At the HSE06 on r2SCAN geometries level, an O atom (bonded to 2 In and 1 Ga; 3.12 Å from the defect) at an O vacancy (charge +2; the missing O was bonded to 1 In, 1 Ga and 1 Zn; nearest metals Ga at 2.0 Å, Zn at 2.1 Å, In at 2.3 Å, Ga at 2.6 Å and Ga at 3.3 Å) in underdense amorphous InGaZnO₄ of density 5.53 g/cm³ (remark: such values missed their lab check; a learned potential made the glass; includes a lasting rearrangement of the glass) shows a nuclear quadrupole coupling constant C_Q of ¹⁷O of 5.65 MHz.